First-principles data

According to EAM (force field), MoCoNiCu(100) in I4̄m2, tetragonal (7.2 Å film) has a surface energy of 1.79 J/m2.
At the SevenNet-l3i5 (machine-learned potential) level, the (001) surface of Ti3Sn2Sb2 in C2/m (10.7 Å film) shows a surface energy of 0.55 J/m2.
According to r2SCAN+rVV10+SOC, β-WSi₂(112̄0) (7.6 Å film) has a surface energy of 2.43 J/m2.
According to GGA-PBEsol, the (100) surface of Nb2W2Mo in C2/m (19.4 Å film) (remark: doubtful: it includes the strain energy of another functional's geometry) has a surface energy of 3.14 J/m2.
At the PBEsol+D3 level, Li₂O(111) in Fm3̄m, cubic (13.4 Å film) (remark: doubtful: it includes the strain energy of another functional's geometry) shows a surface energy of 0.97 J/m2.
At the EAM (force field) level, θ-Al₂Cu(101) in I4/mcm, tetragonal (9.5 Å film) shows a surface energy of 1.22 J/m2.
At the GGA-PBEsol level, the (11-20) surface of TiV3Al2C2 in P3m1 (7.3 Å film) shows a surface energy of 3.02 J/m2.
According to PET-MAD-S 1.6 (machine-learned potential), the (0001) surface of YGa3 in P63/mmc (4.5 Å film) has a surface energy of 0.97 J/m2.
According to GGA-PBE, BiPd(112̄0) in P6₃/mmc, hexagonal (6.5 Å film) has a surface energy of 0.72 J/m2.
At the r2SCAN meta-GGA level, B2 NiAl(110) in Pm3̄m, cubic (4.0 Å film) shows a surface energy of 1.84 J/m2.
At the GGA-PBEsol level, scheelite-type ZrGeO₄(001) (5.3 Å film) shows a surface energy of 1.07 J/m2.
At the revPBE level, the (0001) surface of MoPb2 in P6422 (5.0 Å film) (remark: doubtful: it includes the strain energy of another functional's geometry) shows a surface energy of -0.09 J/m2.
According to GGA-PBE, RhCuAl₄(100) in I422, tetragonal (12.1 Å film) has a surface energy of 1.49 J/m2.
According to PW91, TaCrC₂(112̄0) in P6̄m2, hexagonal (7.2 Å film) (remark: doubtful: it includes the strain energy of another functional's geometry) has a surface energy of 1.48 J/m2.
At the r2SCAN meta-GGA level, rocksalt YbS(001) (17.0 Å film) shows a surface energy of 0.66 J/m2.
According to r2SCAN meta-GGA, BiSb(112̄0) in R3m, rhombohedral (13.3 Å film) (remark: doubtful: it includes the strain energy of another functional's geometry) has a surface energy of 0.34 J/m2.
At the optB88-vdW level, Nb(111) in Im3̄m, cubic (4.8 Å film) (remark: doubtful: it includes the strain energy of another functional's geometry) shows a surface energy of 2.49 J/m2. When Nb (Im-3m) is measured, the mean surface energy is 2.21 J/m² (at melting point, in vacuum, zero creep).
At the r2SCAN meta-GGA level, the (10-10) surface of wurtzite GaAs in P63mc (13.7 Å film) shows a surface energy of 0.62 J/m2. As measured, GaAs (zinc-blende, F-43m) has a surface energy of 0.86 J/m² ((110) face).
At the DFT-LDA level, B2 HfRu(110) in Pm3̄m, cubic (13.6 Å film) (remark: doubtful: it includes the strain energy of another functional's geometry) shows a surface energy of 2.64 J/m2.
According to r2SCAN meta-GGA, ordered W₀.₂₅Mo₀.₇₅C(100) in Imm2, orthorhombic (7.2 Å film) (remark: doubtful: it includes the strain energy of another functional's geometry) has a surface energy of 3.70 J/m2.
At the LAK level, Y₂ScAlO₆(112̄0) in P6̄m2, hexagonal (7.0 Å film) (remark: doubtful: it includes the strain energy of another functional's geometry) shows a surface energy of 1.21 J/m2.
According to WC, the (110) surface of beta-ZrSi in Cmcm (14.0 Å film) (remark: doubtful: it includes the strain energy of another functional's geometry) has a surface energy of 2.61 J/m2.
At the GGA-PBE level, Ni₂PdSb₄(001) in C2/m, monoclinic (10.6 Å film) (remark: doubtful: it includes the strain energy of another functional's geometry) shows a surface energy of 0.41 J/m2.
According to GGA-PBE, LaSi₂TaO₈(100) in I4̄m2, tetragonal (6.9 Å film) has a surface energy of 0.42 J/m2.
According to GGA-PBEsol, fcc Cu(111) (16.8 Å film) has a surface energy of 2.02 J/m2. When Cu (Fm-3m) is measured, the mean surface energy is 1.725 J/m².
At the GGA-PBEsol level, PbSn₄Se₅(110) in I4/mmm, tetragonal (6.0 Å film) (remark: doubtful) shows a surface energy of 0.16 J/m2.
At the r2SCAN+SOC level, Cu₃Sn(0001) in P6₃/mmc, hexagonal (6.3 Å film) (remark: doubtful: it includes the strain energy of another functional's geometry) shows a surface energy of 1.09 J/m2.
According to GGA-PBE, the (010) surface of NaAlO2 in Pna21 (10.6 Å film) has a surface energy of 1.36 J/m2.
At the GGA-PBEsol level, the (001) surface of orthorhombic PtSi in Pnma (14.8 Å film) shows a surface energy of 1.73 J/m2.
At the GGA-PBEsol level, Na₂Zn₂S₃(010) in P2₁/c, monoclinic (7.1 Å film) shows a surface energy of 0.38 J/m2.
According to GGA-PBE, In₂GaAl₂Sb₅(112̄0) in R3m, rhombohedral (6.8 Å film) has a surface energy of 0.44 J/m2.
At the MACE-MPA-0 (machine-learned potential) level, the (010) surface of TiO2 in Pnma (3.7 Å film) (remark: doubtful) shows a surface energy of 0.33 J/m2. Measurements on TiO2 (rutile, P42/mnm) find a mean surface energy of 2.2 J/m² (calorimetry).